Calculated properties

Q: What does PBEsol give for HfZrC2 (P4/mmm)?
A: The DOS within ~0.2 eV of E_F is 0.142 states/eV per atom.

Task: estimate the r²SCAN result for a (100)-oriented surface of K3AuGe4 (Pmmn) (9.9 Å slab).
Answer: ionization energy 2.93 eV

Task: estimate the LDA result for a (111)-oriented surface of gold (12.0 Å slab).
Answer: DOS within ~0.2 eV of E_F 0.318 states/eV per atom

Q: What does PBEsol give for the (001) surface of BaNi2As2 (C2/m) (3.9 Å film)?
A: The surface energy is 0.78 J m-2.

Q: What does PBEsol+D3(BJ)+U give for an ultrathin sheet of H2ZnO2 (P-3m1) (2-layer slab)?
A: The computed direct band gap is 2.789 eV.

Q: What does PBEsol give for Ga4CO4 (Cmc21)?
A: The CBM effective mass is 0.27 m_e.

Task: estimate the PBE result for a (001)-oriented surface of nickel (3.5 Å slab).
Answer: mean distance to the closest neighbouring atom 2.403 Å, separation of the film's two opposite outermost atomic planes 1.636 Å and smallest interatomic separation 2.403 Å

Q: What does PBE give for PdZn (R-3m)?
A: The DOS within ~0.2 eV of E_F is 0.364 states/eV per atom and the average v_F is 8.173 10⁵ m/s.